Computed values

Q: What does HSE06 give for an N vacancy near the interface of Al₀.₂₅Ga₀.₇₅N strained in-plane to the GaN(0001) lattice (d = 3.5 Å into Al₀.₂₅Ga₀.₇₅N from interface 1, (0001) Ga-face of GaN abutting Al₀.₂₅Ga₀.₇₅N, NN: 1 Al + 3 Ga) (remark: one site in one model; a metastable level; this method missed its lab check)?
A: The ε_vert(+2→+1) − E_VBM(GaN) is 1.50 eV, the reorganisation energy released in charge state +1 after vertical charge transition from +2 is 1.00 eV and the ΔQ (+2/+1) is 3.4 amu^½ Å.

Task: estimate the HSE06 result for an O vacancy near the interface of Al2O3 on GaN(0001) (2.7 Å into the amorphous Al2O3 from interface 1, the Ga face, (0001), of GaN against Al2O3, at a site bonded to 3 Al) (remark: one site in one model; a metastable level; a nearby site is lower; a lower state of another sort isn't counted; the carrier is trapped on other atoms nearby; not converged with the cell's size; this method missed its lab check; includes rebonding).
Answer: ε_vert(0→+1) − E_VBM(GaN) 0.53 eV, reorganisation energy released in charge state +1 after vertical charge transition from 0 2.34 eV and ΔQ (+1/0) 11.0 amu^½ Å

Task: estimate the HSE06 result for oxygen vacancy near the SiO₂/GaN(11̄00) interface (layer: amorphous SiO₂, distance from interface 2: 5.4 Å, bonded atoms: 2 Si) (remark: one site in one model; a metastable level; this method missed its lab check; includes rebonding).
Answer: ε_vert(+1→0) − E_VBM(GaN) 2.53 eV, reorganisation energy released in charge state 0 after vertical charge transition from +1 2.27 eV and ΔQ (+1/0) 2.9 amu^½ Å

Task: estimate the HSE06 result for interstitial H near the interface of Si3N4 on the polar faces of GaN (5.4 Å into the GaN from interface 2, the N face, (000-1), of GaN against Si3N4, bonded to 1 Ga + 1 N at charge +1, bonded to 3 Ga at charge -1) (remark: one site in one model; one charge is only metastable; the H stays a proton, with its electrons on the stack's own atoms; this method missed its lab check).
Answer: ε_vert(0→+1) − E_VBM(GaN) 2.59 eV, reorganisation energy released in charge state +1 after vertical charge transition from 0 0.99 eV and ΔQ (+1/0) 3.1 amu^½ Å